Calculated properties

We ran WC on tetragonal Hf2GaBi3 [P-4m2] and found that its atomic volume is 23.9 A^3/atom.
When V2WIn [P4/mmm] (on the lattice of Ti2WIn) is calculated with r2SCAN meta-GGA, the calculated energy band gap is 0.00 eV.